- bare W(110) surface relative to amorphous SiO2 with 4.1 OH nm⁻², initial uptake of trichloro(cyclopentadienyl)hafnium after the inhibitor acetylacetone (enol) (100 Pa; a full layer wherever it stays), 10 Pa precursor partial pressure: transition-state theory on rev-vdW-DF2//r2SCAN+rVV10 (no better than guessing on published processes) (remark: this method missed its lab check on sticking probabilities; first steps on ideal surfaces, not a film's selectivity; one patch of a glass that a learned potential made; the limits are for a further step that takes 1 s or no time; the slab has a lower form; this approach missed its lab check on selectivity; uptake on SiO2 may be too low; uptake on W(110) is rough) lower estimate of log10 of the relative uptake rate, W(110) vs. SiO2, at T = 150 °C -22.1, lower estimate of log10 of the relative uptake rate, W(110) vs. SiO2, at T = 250 °C -18.4, lower estimate of log10 of the relative uptake rate, W(110) vs. SiO2, at T = 350 °C -17.3, upper estimate of log10 of the uptake rate on W(110) relative to SiO2 at 150 °C -19.5, upper estimate of log10 of the uptake rate on W(110) relative to SiO2 at 250 °C -15.7, upper estimate of log10 of the uptake rate on W(110) relative to SiO2 at 350 °C -13.0